Computed values

We ran r2SCAN on MgYCuAsP in P3m1 (SL with (m, n) = (1, 1)) and found that its D<sub>calc</sub> is 4.775 g/cm^3, its mean NN distance is 2.583 Å, its unit-cell parameter a is 4.107 Å, its unit-cell parameter c is 6.730 Å, its average bond length from P to its 7 closest atoms is 2.716 Å and its average bond length from As to its 7 closest atoms is 2.656 Å. We ran r2SCAN on CuAgAl<sub>2</sub>O<sub>4</sub> (copper silver aluminum oxide) in R-3m (SL with (m, n) = (2, 2)) and found that its volume per atom is 10.5 Å3/atom. We ran SevenNet-l3i5 (machine-learned potential) on LaCo<sub>2</sub>BC in I4mm and found that its ΔH<sub>f</sub> is -0.37 eV/atom. We ran r2SCAN+rVV10 on HfCr2 in Fd-3m and found that its volume per atom is 14.5 Å3/atom.